Computed values

Task: estimate the r²SCAN+rVV10 result for HCOOH on fluorinated rutile TiO₂(110) (5.2 terminal F and 5.2 bridging F per nm²) (coverage 0.87 per nm², intact) (remark: not checked against measurements; depends on the slab's thickness; the surface is metastable, as it has a lower form).
Answer: adsorption energy (negative if bound) -0.42 eV

Q: What does optB88-vdW//rev-vdW-DF2 give for RuCl₄ adsorbed on Ru(0001) with a precoverage of 7.9 NH nm⁻² (1.02 nm² cell) (remark: the same calculation in rev-vdW-DF2 missed its lab check on clean surfaces)?
A: The adsorption energy (negative if bound) is -4.67 eV.

Q: What does optB88-vdW//rev-vdW-DF2 give for adsorbed I atom on Cl-precovered Rh(111), Cl precoverage 7.0 × 10¹⁴ cm⁻² (1.01 nm² cell) (remark: the same calculation in rev-vdW-DF2 missed its lab check on clean surfaces)?
A: The adsorption energy (negative if bound) is -2.17 eV and the change in adsorption energy from the clean surface (positive if weaker) is 1.14 eV.

Q: What does r²SCAN+rVV10//rev-vdW-DF2 give for Cu(P(CH3)3)(acac) adsorbed on Al-terminated θ-CuAl2(001) precovered with 15.9 Al per nm² (1.83 nm² cell, acac: acetylacetonate) (remark: the same calculation in rev-vdW-DF2 missed its lab check on clean surfaces; an adsorbed state may be short-lived)?
A: The adsorption energy (negative if bound) is -3.24 eV.

Task: estimate the optB88-vdW//rev-vdW-DF2 result for HI adsorbed on the Ir(111) surface with 1.9 preadsorbed EtCp ligands per nm² (1.61 nm² cell) (remark: the same calculation in rev-vdW-DF2 missed its lab check on clean surfaces).
Answer: adsorption energy (negative if bound) -0.54 eV

Task: estimate the optB88-vdW//rev-vdW-DF2 result for MoH2Cp2 adsorbed on Mo(321) precovered with 10.8 NH per nm² (1.67 nm² cell) (remark: the same calculation in rev-vdW-DF2 missed its lab check on clean surfaces; a pose with a barely broken bond is lower; an adsorbed state may be short-lived).
Answer: adsorption energy (negative if bound) -0.64 eV